First-principles data

DFT-PBEsol gives Ni3Al2Si (P-3m1, #164) a formation energy of -0.6 eV atom⁻¹.